BaCuScTe2Se in Cmcm, Se vacancy (V_{Se}), growth conditions most conducive to defect formation | r2SCAN+rVV10 with HSE06 band edges (remark: further charges may be stable) | formation energy with the Fermi level at midgap: 2.47 eV
spinel Y2MgS4 in Fd-3m, Ni on Mg's site, in the growth that favours it most | r2SCAN with HSE06 band edges | formation energy at the VBM for charge state -2: 6.74 eV
cesium silver bromide (CsAgBr2) in Cmcm, (010) surface plane, outermost layer Br, subsurface Cs, from the bulk band edges | r2SCAN+rVV10 | electron affinity χ: 2.4 eV
Ba2(BO3)Br in P-3m1, K substitutional on Ba (K_{Ba}), 2d site at (1/3, 2/3, 0.7), at the chemical potential limit minimizing the defect formation energy | r2SCAN with HSE06 band edges (remark: further charges may be stable) | formation energy at the VBM for charge state 0: 0.98 eV | formation energy at the VBM for charge state -1: 2.04 eV
(10-11)-oriented intermetallic Y8CoIn3 surface in P63mc, outermost layer Y, subsurface 2 Y | r2SCAN meta-GGA | work function φ: 3.4 eV
beta-Si3N4 in P63/m, vacancy of Si next to interstitial O | HSE06 hybrid DFT (remark: v_Si–O_i(-1) can rearrange into a lower defect; v_Si–O_i(-2) can rearrange into a lower defect; v_Si–O_i can rearrange into a lower defect) | (−1/−2) double acceptor level above the valence band: 2.47 eV | (−1/−2) double acceptor level below the conduction band: 3.31 eV
Na2AuBi in Cmcm, (310) surface, ending in Bi over Na, from the bulk band edges | r2SCAN+rVV10 | electron affinity χ: 3.1 eV
Sc8CoCu2 in C2/m, (100) surface, ending in Sc over Cu | r2SCAN meta-GGA | outward displacement of the outermost Sc atoms relative to the slab centre: 0.01 Å